First-principles data

With B2GP-PLYP-D3(BJ)//ωB97X-D3(BJ), we obtain for gas-phase negative ion formation via e⁻ + AlF2Br → AlF2⁻ + Br (remark: not checked against measurements) a minimum energy thermochemically required for the reaction at 0 K of 2.34 eV.
With transition-state theory on rev-vdW-DF2//r²SCAN+rVV10, we obtain for the reaction MoCl5 → MoCl4* + Cl* at a full inhibitor layer of acetylacetone (enol) (bound by Hacac → C5H7O2* + H*; 2.6 per nm²) on clean TiSi2(001) with the C54 structure (1.57 nm² cell, gas at 10 Pa) (remark: not checked against measurements; an unconfirmed saddle; each molecule is taken to wait as the bound ion; its electronic state is in doubt; other bonds change too; the inhibitors move aside, over an unknown barrier; the slab has a lower form; with estimated vibrations) a lg(k_rev/s⁻¹), T = 400 °C of 10.5.
Calculations on the insertion channel of the gas-phase SiCl2 + TaBr5 reaction leading to Ta(SiBrCl2)Br4 with collision theory for hard spheres 5 Å across (remark: not checked against measurements; no saddle was found, and the real rate may be far lower; may be far slower at low pressure) yield a base-10 logarithm of an upper limit to the limiting high-pressure rate constant k∞ in cm³ molecule⁻¹ s⁻¹ at 100 °C of -9.6, a base-10 logarithm of an upper limit to the limiting high-pressure rate constant k∞ in cm³ molecule⁻¹ s⁻¹ at 200 °C of -9.6, a base-10 logarithm of an upper limit to the limiting high-pressure rate constant k∞ in cm³ molecule⁻¹ s⁻¹ at 300 °C of -9.5 and a base-10 logarithm of an upper limit to the limiting high-pressure rate constant k∞ in cm³ molecule⁻¹ s⁻¹ at 400 °C of -9.5.
With hybrid DFT (HSE06), we obtain for a stack of Al2O3 on In-terminated InP(001) (interface 2, the lower cation-terminated (001) face of InP against Al2O3) (remark: one small model of the interface; this method missed its lab check) a height of the InP valence band maximum above that of amorphous Al2O3 of 1.31 eV and a height of the amorphous Al2O3 conduction band edge above that of InP of 2.81 eV.
Calculations on the vapor-phase oxidative addition (OA) step IrH(CO)3 + HCl → IrH2Cl(CO)3 with ωB97M-V//ωB97X-D3(BJ) (remark: this method missed its lab check on activation energies) yield an activation enthalpy at 298 K relative to the separated reactants on the singlet surface of 36.4 kJ mol⁻¹.
Calculations on gaseous TaF4(py) (name: tetrafluoro(pyridine)tantalum) with ωB97M-V//ωB97X-D3(BJ) (remark: not checked against measurements; a ground state's spin is unsure; spin-contaminated) yield an adiabatic electron affinity of 1.05 eV.
Calculations on P on Al's site in wurtzite AlN (P63mc) (neutral, 1e20 defects/cm³, averaged over directions) with r²SCAN + T-matrix and Boltzmann transport (remark: this method missed its lab check) yield a lattice thermal conductivity at room temperature with defect scattering from the mass difference only of 339 W m⁻¹ K⁻¹ and a phonon thermal conductivity at room temperature with defect-induced force-constant changes but no mass difference of 142 W m⁻¹ K⁻¹.
With transition-state theory on ωB97M-V//r²SCAN+rVV10, we obtain for the reaction [CH3O3S]* + Ru(tmm)(CO)3 → [CH3O3S]Ru(tmm)(CO)2* + CO (Ru(tmm)(CO)3 = tricarbonyl(trimethylenemethane)ruthenium) at a full inhibitor layer of methanesulfonic acid (bound by MeSO3H + NH2* → CH3SO3* + NH3; 3.4 per nm²) on amorphous Si3N4 with 4.3 NH2 and 4.3 NH per nm² (1.16 nm² cell, gas at 10 Pa) (remark: not checked against measurements; an unconfirmed saddle; its edge-sharing tetrahedra may be unusually reactive; one patch of a glass that a learned potential made; the slab has a lower form; with estimated vibrations) an activation energy of the reaction from the adsorbed state, from the local Arrhenius slope at 250 °C of 1.83 eV, a base-10 logarithm of the unimolecular rate constant from the adsorbed state in s⁻¹ at 250 °C of -4.1, a lg(k_rev/s⁻¹), T = 250 °C of 8.5 and a base-10 logarithm of the reactive sticking coefficient, 250 °C of -15.6.
Calculations on PH3/Si(100)-(2×1)-H (one H bonded to each dimer atom) (coverage 0.85 per nm², intact) with r²SCAN+rVV10 yield a sum of the net atomic Bader charges over the adsorbate of 0.01 e and a vacuum level shift upon adsorption of -0.14 eV.
With r²SCAN+rVV10, we obtain for polar Pca2₁ ZrO2 with cation-site Al and anion-site F fractions of 12.5% and 6.25% respectively (stress-free, one quasi-random Zr28Al4O60F4 cell) (remark: not checked against measurements; the polar phase is strongly distorted; a more distorted form of the stress-free polar phase is lower) an a-axis lattice constant of 5.317 angstrom, a b lattice parameter of 5.006 angstrom and a c-axis lattice parameter of 5.072 angstrom.
With LAK on r²SCAN geometries, we obtain for an In atom (bonded to 6 O; 2.31 Å from the defect) at an O vacancy (charge +2; the missing O was bonded to 1 In and 2 Ga; nearest metals Ga at 1.9 Å, Ga at 2.2 Å, In at 2.3 Å, Zn at 2.8 Å and Zn at 2.9 Å) in am-InGaZnO4 (remark: such values missed their lab check, which had only other elements; a learned potential made the glass) a ¹¹⁵In quadrupolar coupling constant C_Q of -185 MHz.
With r²SCAN+rVV10, we obtain for the etch step (*C)3SiH + HF(g) + H2O(g) → (*C)3SiF + H2(g) + H2O(g) (HF replacing H, with H2O as the proton's relay) on hydrogen-terminated 4H-SiC(0001) with one Si-H bond per top-layer Si atom (0.98 nm² cell) (remark: not checked against measurements; on the hexagonally stacked one of this polytype's two terraces) a total adsorption energy of the two co-adsorbed reactants (negative for exothermic adsorption) of -0.66 eV, an overall reaction energy (isolated reactants to isolated products) of -1.39 eV, an E(adsorbed products) − E(separated reactants) of -1.62 eV and a product desorption energy (total for both gas molecules) of 0.24 eV.
With RPBE on rescaled r²SCAN geometries, we obtain for a self-supporting film (orientation (110), thickness 3.03 nm) of scandium trialuminide (Al3Sc) (Pm-3m, #221) (21 atomic layers, both faces Al-terminated, 300 K, current along [001]) (remark: not checked against measurements) a ballistic conductance per width G/W at -0.2 eV relative to the Fermi level of 20.9 G₀/nm, a ballistic conductance per width G/W at -0.1 eV relative to the Fermi level of 21.8 G₀/nm, a ballistic conductance per width G/W at +0.1 eV relative to the Fermi level of 18.1 G₀/nm and a ballistic conductance per width G/W at +0.2 eV relative to the Fermi level of 18.0 G₀/nm.
With PBEsol ΔSCF on r²SCAN+rVV10 geometries, we obtain for a surface Al atom (bonded to 6 Ru and 4 Al, and to Cl of the adsorbate; 0.1 Å below the adsorbate-free surface's top heavy atom; one of 2 alike) beside reacted InCl3 (split into ClIn (on Ru) and 2 × Cl (on Al and Ru)) on bare RuAl (110) substrate (coverage 1.00 per nm²) (remark: its lab check passed, but had no case like this; other products may be lower) a ΔEB(Al 2p3/2) relative to the substrate line of 0.64 eV.
Calculations on R3m InGaZnO4 with H substituted for 1.56% of the O atoms (7.7×10²⁰ cm⁻³) (crystal with Ga and Zn in separate layers, periodic array of neutral dopants, site beside 1 Ga and 3 Zn, at the undoped r2SCAN lattice, no spin-orbit coupling) with DFT (r2SCAN) (remark: the same calculation in HSE06 missed its lab check) yield a calculated change in Eg on adding as many electrons to the undoped host in jellium of -0.001 eV, an increase in the optical gap ΔEg,opt (undoped host, equal electron density in jellium) of 1.007 eV, a m*e,opt of the undoped host at matched carrier density with jellium compensation of 0.390 m_e and a bare plasma energy of the jellium-doped host at the same electron density of 1.65 eV.
With binary-encounter-Bethe (BEB) theory on Hartree-Fock orbitals with an ωB97M-V threshold, we obtain for gaseous Zr(NH2)2(NMe2)2 (name: diamidobis(dimethylamido)zirconium) (remark: not checked against measurements; Hartree-Fock's electronic state may differ from DFT's) a total electron ionization cross section at 8 eV of 0.0380 Å², a total electron ionization cross section at 10 eV of 0.567 Å², a total electron ionization cross section at 12 eV of 1.65 Å², a total electron ionization cross section at 15 eV of 3.89 Å², a total electron ionization cross section at 20 eV of 9.09 Å² and a total electron ionization cross section at 30 eV of 16.8 Å².